DFT results

Within r2SCAN+rVV10, AgCSO3F3 (R-3) is found to have a C–F nearest-neighbor distance of 1.33 angstrom, a S–O nearest-neighbor distance of 1.46 angstrom and an Ag–O nearest-neighbor distance of 2.46 angstrom.
Within r2SCAN+rVV10, Ba5Te4Se (Immm) (at 600 K) is found to have an a-axis lattice thermal conductivity of a single 100 nm grain of 1.7 W m⁻¹ K⁻¹, a lattice thermal conductivity along the b axis within a single 100 nm grain of 1.8 W m⁻¹ K⁻¹ and a lattice thermal conductivity κ_L of an individual 100 nm crystallite along the c axis of 1.5 W m⁻¹ K⁻¹.
Within r2SCAN+rVV10 and r2SCAN, ordered CdTe0.875Se0.125 (F-43m, cubic) (remark: signs depend on the cell's orientation) is found to have a piezoelectric tensor component e14 of -0.10 C m⁻².
Within r2SCAN+SOC, free holes in Zn2Ge2As3P (C2, monoclinic) (remark: The undoped crystal's own electrons and holes change the coefficient by 10 μV/K or more up to 10¹⁸ per cm³ at 900 K, and the second set's often at heavier doping and lower temperature too. Those values hang on the gap, and on giving electrons and holes the same relaxation time. r2SCAN usually makes a gap too narrow. HSE06 gives these bands a gap of 1.30 eV) is found to have a Seebeck coefficient S at T = 300 K and doping concentration 1e+18 cm⁻³ of 408 uV/K, a Seebeck coefficient S at T = 300 K and doping concentration 1e+19 cm⁻³ of 234 uV/K, a Seebeck coefficient S at T = 300 K and doping concentration 1e+20 cm⁻³ of 106 uV/K and a Seebeck coefficient S at T = 300 K and doping concentration 1e+21 cm⁻³ of 40 uV/K.
Within r²SCAN, Ba3ZnTa2O9 (P-3m1) is found to have an electron–LO-phonon coupling constant α_e of 2.73, an electron-polaron binding energy E_b of 193 meV, a polaron-renormalized electron effective mass of 1.6 m_0, a Frohlich coupling strength for holes of 3.88, a polaron binding energy for holes of 279 meV and a polaron-renormalized hole effective mass of 5.0 m_0.
Conduction electrons in sulvanite copper niobium sulfide was studied in r2SCAN+SOC, where its (PF/τ)_max (300 K) equals 14 ×10¹⁰ W/(m K² s), its (PF/τ)_max (600 K) equals 33 ×10¹⁰ W/(m K² s) and its (PF/τ)_max (900 K) equals 43 ×10¹⁰ W/(m K² s).
Electrons in Sc6WO12 (R-3) was studied in HSE06+SOC (remark: The electrons are so heavy that they may hop rather than move in bands, which the calculation assumes), where its (PF/τ)_max (300 K) equals 4.8 ×10¹⁰ W/(m K² s), its (PF/τ)_max (600 K) equals 3.5 ×10¹⁰ W/(m K² s) and its (PF/τ)_max (900 K) equals 3.2 ×10¹⁰ W/(m K² s).
Ag2IF·H2O (P21) was studied in r2SCAN+rVV10, where its formation energy equals -0.9 eV atom⁻¹.